With r2SCAN meta-GGA, we obtain for the (001) NaCdAs surface (Pnma) (4.0 Å thick) an ionization energy of 3.33 eV.
Calculations on the (100) surface of Zn2AlNO2 (Cmc21) (14.2 Å film) with HSE06 hybrid DFT yield an ionization energy of 6.33 eV.
Calculations on a two-dimensional crystal of Sn3S4Se2 (C2/m) (2 ML) with PBEsol+D3(BJ) yield an ionization energy of 6.17 eV.
Calculations on the (100) ordered BeSn0.5Si0.5P2 surface (I-4) (10.5 Å thick) with r2SCAN meta-GGA yield an ionization energy of 5.10 eV.